First-principles data

hydroxylated monoclinic HfO2(-111), with 2.3 terminal OH and 2.3 bridging OH per nm², surface O atom (bonded to 3 Hf, and to Al of the adsorbate; 1.3 Å below the adsorbate-free surface's top heavy atom) beside intact adsorbed AlMe2(OiPr), coverage 0.76 per nm²; r2SCAN+rVV10; shortest O–Hf bond length 2.18 Å; distance from O to its farthest bonded Hf neighbor 2.24 Å; oxygen–aluminum bond distance to the adsorbate 1.97 Å